Simulation summary

surface reaction MoBr4(ads) + SiI3(ads) → MoBr3(ads) + SiBrI3(ads) on Si-terminated Mo3Si(110) / harmonic transition-state theory on optB88-vdW//rev-vdW-DF2 (remark: the same calculation in rev-vdW-DF2 missed its lab check on barriers) / log10 of the forward rate constant in s⁻¹ at 200 °C, per site at unit coverages: 1.9 / log10 of the forward rate constant in s⁻¹ at 300 °C, per site at unit coverages: 3.8 / log10 of the forward rate constant in s⁻¹ at 400 °C, per site at unit coverages: 5.1 / 300 °C reverse rate constant per site at unit coverages, log10(k/s⁻¹): 2.2
Ge(100)-(2×1), with one OH and one H on each dimer, and every OH on the same side of the row, band of the Hf-Cl stretch of Cl bonded to Hf (the higher in wavenumber of 2 such; one mode per cell) at the reacting site after the step O-H* + HfCl4 → O-HfCl3* + HCl, 1.3 nm² cell / DFT-PBEsol (remark: the product may have lower forms) / average length of the stretching bonds: 2.328 Å
gas-phase negative ion formation via e⁻ + NbF2Cl3 → NbFCl3 + F⁻ / B2GP-PLYP-D3(BJ)//ωB97X-D3(BJ) (remark: not checked against measurements) / 0 K thermochemical threshold energy: 1.44 eV
C (Fd-3m, cubic), in compression along [110], other stresses relaxed / DFT-PBEsol / σ_true (compression positive) at compressive strain ε = 24%: 424.9 GPa
the gas-phase dissociation Mo(NtBu)2Me2⁺ → Mo(NtBu)Me2⁺ + NtBu / ωB97M-V//ωB97X-D3(BJ) (remark: not checked against measurements) / D(0 K): 3.60 eV
gas-phase dissociative electron attachment e⁻ + ZnMe(SH) → Zn(SH) + CH3⁻ / r2SCAN-D4//ωB97X-D3(BJ) (remark: not checked against measurements) / 0 K thermochemical threshold energy: 3.06 eV
gas-phase reaction Se(SMe)2 → Se(SMe) + SMe / ωB97M(2)//PBE0-D3(BJ) (remark: not checked against measurements) / BDE at 298 K: 209.5 kJ/mol
CH2NCH adsorbed at the Ru/Si-terminated (110) face of CsCl-type RuSi / r2SCAN+rVV10//rev-vdW-DF2 (remark: the same calculation in rev-vdW-DF2 missed its lab check) / ΔE_form with CH4, NH3 and H2 gases as the energy reference: 3.46 eV
c-Si, substitutional Nb dopant, in its lowest form at each charge / DD-r2SCAN / lowest eigenvalue of the elastic dipole tensor in charge state +1, with the Fermi level at the VBM (positive for lattice expansion): -10.5 eV / intermediate principal value of the elastic dipole tensor (positive = expansive) for charge state +1, Fermi level at the VBM: 6.0 eV / largest elastic dipole eigenvalue at charge +1, Fermi energy at the valence-band maximum (positive if the lattice expands): 6.0 eV
elementary step SiCl3* + * → SiCl2* + Cl* on Co(0001) / harmonic transition-state theory on rev-vdW-DF2 (remark: this method missed its lab check on barriers) / log10 k_fwd (s⁻¹) at 200 °C: 11.7 / log10 k_fwd (s⁻¹) at 300 °C: 11.9 / log10 k_fwd (s⁻¹) at 400 °C: 12.0 / 300 °C reverse rate constant per site at unit coverages, log10(k/s⁻¹): 6.5
aqueous reaction HF + H15FOSi10 (SMILES O[Si]1(F)[SiH]2[SiH2][SiH]3[SiH2][SiH]([SiH2]2)[SiH2][SiH]1[SiH2]3) → H16F2OSi10 (SMILES O[Si](F)(F)[SiH]1[SiH2][SiH]2[SiH2][SiH2][SiH2][SiH]([SiH2]2)[SiH2]1), undissociated molecules at 1 mol/L in pure water, no explicit solvent / DLPNO-CCSD(T)/CBS//B3LYP-D4 plus ωB97M-V/SMD solvation (remark: checked against only a few measurements; the continuum hydrates HF too weakly) / free energy of reaction ΔGr (T = 25 °C): -103.3 kJ/mol
gas-phase ion-pair formation e⁻ + SnCl3(OMe) → SnCl3⁻ + OCH3⁺ (rearranged) + e⁻ / ωB97M-V//ωB97X-D3(BJ) (remark: not checked against measurements) / 0 K thermochemical threshold energy: 6.09 eV
amorphous indium gallium zinc oxide with an atomic ratio of In:Ga:Zn = 1:1:2, O atom (bonded to 1 In and 2 Zn at 1.92 to 2.02 Å), defect-free, quenched sample 5 / LAK on r2SCAN geometries (remark: such values missed their lab check; a learned potential made the glass) / C_Q (e²qQ/h) of ¹⁷O: 3.67 MHz
a-Si3N4 with 4.3 F/nm² and 4.3 NH/nm², reaction Mo(CO)6 → Mo(CO)5* + CO, 1.16 nm² cell / r2SCAN+rVV10 (remark: this method missed its lab check on barriers; its edge-sharing tetrahedra may be unusually reactive; one patch of a glass that a learned potential made; the slab has a lower form) / activation barrier relative to the adsorbed state: 1.35 eV / ETS relative to the separated reactants: 0.75 eV
hydroxylated ZrO2(-111) in the monoclinic phase, with 4.5 bridging OH/nm², reaction O-H* + HfCl4 → O-HfCl3* + HCl at a full inhibitor layer of butanethiol (bound by BuSH + OH* → C4H9S* + H2O; 3.0 per nm²), less one molecule per cell,, 1.33 nm² cell / r2SCAN+rVV10 (remark: not checked against measurements) / overall energy change of reaction from isolated reactants to isolated products: -1.28 eV
isolated neutral V–Xe atom pair, lowest electronic state found, relative to the separate atoms / scalar-relativistic ωB97M-V (remark: not checked against measurements) / V(r = 2.2 Å): 1.962 eV / V(r = 2.4 Å): 0.918 eV / V(r = 2.6 Å): 0.473 eV / V(r = 2.8 Å): 0.284 eV / V(r = 3 Å): 0.195 eV
elementary step SiCl2* + * → SiCl* + Cl* on Ni(111) / harmonic transition-state theory on RPBE//rev-vdW-DF2 / log10 k_fwd (s⁻¹) at 200 °C: 10.2 / log10 k_fwd (s⁻¹) at 300 °C: 10.6 / log10 k_fwd (s⁻¹) at 400 °C: 10.8 / 300 °C reverse rate constant per site at unit coverages, log10(k/s⁻¹): 7.4 / base-10 logarithm of the reactive sticking coefficient at 300 °C: 0.0
Ta4N5 (I4/m, tetragonal), r2SCAN structure / hybrid DFT (HSE06) / ballistic-limit conductance per cross-sectional area, current crossing the (001) plane: 0.736 ×10¹⁵ S/m² / ballistic-limit conductance per cross-sectional area, current crossing the (100) plane: 0.222 ×10¹⁵ S/m² / ballistic-limit conductance per cross-sectional area, current crossing the (110) plane: 0.230 ×10¹⁵ S/m² / ballistic-limit conductance per cross-sectional area, current crossing the (101) plane: 0.665 ×10¹⁵ S/m² / ballistic-limit conductance per cross-sectional area, current crossing the (111) plane: 0.612 ×10¹⁵ S/m²
gas-phase ion-pair formation e⁻ + GaH2(OEt) → GaH(OEt)⁺ + H⁻ + e⁻ / CCSD(T)//ωB97X-D3(BJ) (remark: not checked against measurements) / 0 K thermochemical threshold energy: 9.59 eV
elementary step C2H5* + * → CH3CH* + H* on Ru(10-11) / RPBE//rev-vdW-DF2 (remark: not checked against measurements) / ΔrE for separately adsorbed species: -0.50 eV
NaCl-type GaN with Lu substituting 4.17% of the cations, stress-free, one quasi-random Ga46Lu2N48 cell / r2SCAN+rVV10 / average Bader charge of Ga: 1.75 e / average Bader charge of Lu: 2.00 e / average Bader charge of N: -1.76 e
amorphous Ga2O3, Ga atom (bonded to 4 O; 3.14 Å from the defect) at an O vacancy (charge 0; the missing O was bonded to 3 Ga; nearest metals Ga at 1.5 Å, Ga at 1.7 Å, Ga at 2.0 Å, Ga at 2.8 Å and Ga at 3.1 Å) / DFT (r2SCAN) (remark: such values missed their lab check; a learned potential made the glass) / C_Q(⁷¹Ga): 21.7 MHz / asymmetry parameter η of the electric field gradient tensor: 0.49
N2O adsorbed on 4H-SiC(0001), with one OH on each top Si atom, coverage 1.02 per nm², intact / RPBE-D3//r2SCAN+rVV10 (remark: not checked against measurements; an idealized termination) / adsorption energy, negative when adsorption is favourable: -0.18 eV
reaction Al(N(CH3)2)3* → Al(N(CH3)2)2* + N(CH3)2* on Al-terminated γ-TiAl(110) / harmonic transition-state theory on r2SCAN+rVV10//rev-vdW-DF2 (remark: the same calculation in rev-vdW-DF2 missed its lab check on barriers; the slab's lower magnetic state isn't used) / log10 k_fwd (s⁻¹) at 200 °C: 5.4 / log10 k_fwd (s⁻¹) at 300 °C: 6.6 / log10 k_fwd (s⁻¹) at 400 °C: 7.5 / 300 °C reverse rate constant per site at unit coverages, log10(k/s⁻¹): 3.7 / base-10 logarithm of the reactive sticking coefficient at 300 °C: 0.0